formula & space group & case & functional & remark & result \\
\hline
low-cristobalite SiO₂(101) carrying 4.9 single silanol (≡Si–OH) sites per nm² & - & etch step (*O)3SiF + SF4(g) → (*O)2SiF2 + *OSF3 (SF4 breaking the Si-O back bond), 1.63 nm² cell & rev-vdW-DF2//r2SCAN+rVV10 & not checked against measurements & ΔE_rxn (separated reactants → product, best site found) 0.28 eV \\
the reaction Al(CH3)3Cl* + Rh(PF3)2* → Rh(CH3)(PF3)2* + Al(CH3)2Cl* on Rh(100) & - & - & RPBE//rev-vdW-DF2 & this method puts whole depositions too far uphill; a ligand is bound by another atom than usual; a bond is so stretched that an adsorbate may be little more than its pieces & reaction energy relative to isolated adsorbed species, without coadsorbate interactions -0.98 eV \\
wurtzite AlN & No. 186 & Hᵢ–Zn_Al complex, charge +1, spin 1/2, about Cs symmetry, nucleus: Al with 4 N at 1.87 to 1.90 Å, 1.9 Å from the atom with the most spin, mean of 2 alike & PBEsol on HSE06 geometries & - & e²qQ/h of ²⁷Al 2.29 MHz; local spin population from Voronoi analysis 0.001 electrons \\
beta-Ga2O3 & C2/m & Mo on Ga's site, on the Ga site with 4 O neighbours at a mean 1.84 Å, net spin 0 μB at charge +3 and 1 μB at charge +2, in a metastable form at charge +2 & HISS & the host also self-traps holes; such barriers missed their lab check, and real ones can be far lower & classical hole capture barrier at charge +2 from the configuration coordinate diagram 0.12 eV; nonradiative hole capture barrier in the Marcus approximation, charge state +2 before capture 0.10 eV \\
Nb & No. 229 & calcium diffusion via vacancies, on Nb's site, paired with a vacancy of Nb & RPBE on r2SCAN geometries & not checked against measurements & activation energy for migration in three dimensions 0.88 eV; highest saddle-point energy for solute jumps, relative to the most stable solute–vacancy pair 0.04 eV; vacancy–solute binding energy, positive for attraction 0.94 eV \\
ZnO (P63mc) with Y on 1.39% of the Zn sites (5.9×10²⁰ cm⁻³) & - & periodic array of neutral dopants, at the undoped r2SCAN lattice, no spin-orbit coupling & TASK on r2SCAN geometries & not checked against measurements & dopant-induced energy shift of the lowest-lying state split from the valence-band edge -0.265 eV; SW of the lowest VBM sublevel 10 %; doping shift ΔEv of the second-lowest-energy component of the split VB edge 0.019 eV; spectral weight of the second-lowest VBM-derived level 85 % \\
Cd-doped wurtzite ZnS with Cd on 4.17% of cation sites & - & stress-free, one quasi-random Zn46Cd2S48 cell, single domain & r2SCAN+rVV10 & not checked against measurements & e33 0.23 C/m²; e31 -0.18 C/m²; e15 -0.13 C/m²; piezoelectric stress constant e31,f of a clamped thin film -0.25 C/m² \\
F-exchanged β-Si₃N₄(0001) (6.0 NH₂ and 6.0 NH per nm², 4.0 NH₂→F exchanges per nm²) & - & one impact of a neutral 25 eV Ar atom, incident along the normal, on a line that passes 1.43 Å from F 0.2 Å below the top and 1.64 Å from H 0.8 Å below the top, slab at 0 K, at the moment of the greatest force on the projectile & PBEsol on r2SCAN geometries & not checked against measurements; one trajectory, not a mean & potential energy relative to the slab at rest and the projectile at infinity 10.82 eV \\
TiN(100) (clean surface) & - & surface N atom (bonded to 5 Ti, and to Si of the adsorbate; 0.3 Å above the adsorbate-free surface's top heavy atom) beside intact adsorbed Si(OEt)4, coverage 0.86 per nm² & r2SCAN ΔSCF on r2SCAN+rVV10 geometries & its lab check passed, but had no case like this; the hole is probably overscreened in this small cell & N 1s binding energy (referenced to the Fermi level, calibrated to one measured line) 397.22 eV; N 1s binding energy shift relative to the substrate peak 0.00 eV; final-state relaxation term in BE(N 1s) − BE(substrate N 1s) 0.23 eV \\
tetragonal BaTiO₃ & - & Pt_Ti defect & DD-RSH-CAM & the perfect host is probably unstable at 0 K; this charge state isn't settled & r_min(Pt–O), charge state q = -1 2.04 Å; displacement of Pt from the lattice site in charge state -1 0.11 Å; r_min(Pt–O), charge state q = -2 2.05 Å; displacement of Pt from the lattice site in charge state -2 0.14 Å \\
clean W(110) surface & - & surface W atom (bonded to 10 W, and to 2 Si of the adsorbate; 0.1 Å above the adsorbate-free surface's top heavy atom) beside intact adsorbed Si2H6, coverage 0.88 per nm² & PBEsol ΔSCF on r2SCAN+rVV10 geometries & its lab check passed, but had no case like this; partly dissociated, with a bond stretched by over 18%; at best metastable, as a reacted form is lower & W 4f7/2 binding energy (referenced to the Fermi level, calibrated to one measured line) 31.14 eV; W 4f7/2 binding energy shift relative to the substrate peak -0.26 eV \\
Ir(acac)(CO)₂ adsorbate on iridium (211) with an B precoverage of 2.2 per nm² & - & 1.82 nm² cell, acac: acetylacetonate & rev-vdW-DF2 & - & net Bader charge of the adsorbate -0.32 e; change in surface work function after adsorption -0.37 eV; largest harmonic frequency of the adsorbed species 3117 1/cm \\
AlCl₃ on the (001) face of Al/Cu-terminated η2-CuAl in the b < c < a setting & - & - & detailed balance with unit sticking on optB88-vdW//rev-vdW-DF2 & the same calculation in rev-vdW-DF2 missed its lab check on binding energies & log10(k_des/s⁻¹) at 200 °C -7.0; log10(k_des/s⁻¹) at 300 °C -3.0; log10(k_des/s⁻¹) at 400 °C -0.2 \\
amorphous In-Zn oxide (In:Zn = 1:2) & - & In atom (bonded to 6 O; to 5 O without the defect; 3.58 Å from the defect) at interstitial H (charge -1; as a hydroxyl; nearest metals In at 2.4 Å, Zn at 2.5 Å, Zn at 2.5 Å, In at 2.6 Å and Zn at 3.4 Å) & HSE06 on r2SCAN geometries & such values missed their lab check, which had only other elements; a learned potential made the glass; it may ionize in a larger cell; metals trap two of the electrons, and in HSE06 such forms are almost never as stable as charge +1 & ¹¹⁵In NMR quadrupolar coupling parameter C_Q -312 MHz \\
Al & No. 225 & Pᵢ diffusion & RPBE + harmonic transition-state theory on rescaled r2SCAN geometries and vibrations & not checked against measurements; the barrier differs much at the rougher settings that chose the path; most of the impurity would be trapped at vacancies, so a measured diffusivity would be lower & log10 diffusivity (m²/s, T = 100 °C) -9.1; log10 diffusivity (m²/s, T = 400 °C) -8.5; log10 diffusivity (m²/s, T = 800 °C) -8.2; diffusion activation energy Q (from the slope of the Arrhenius plot at 400 °C) 0.10 eV; log10 D0 (D0 in m²/s, T = 400 °C) -7.7 \\
SiH₃Cl* → SiH₂Cl* + H* step on Si-terminated t-MoSi₂(112) at a (CH₃)₃CN precoverage of 2.4 nm⁻² & - & 1.65 nm² cell & optB88-vdW//rev-vdW-DF2 & the same calculation in rev-vdW-DF2 missed its lab check on clean surfaces' barriers & energy barrier for the surface reaction from the adsorbed initial state 0.65 eV; reverse activation energy relative to the separately adsorbed products 1.45 eV; transition-state energy relative to the gas-phase reactant 0.20 eV \\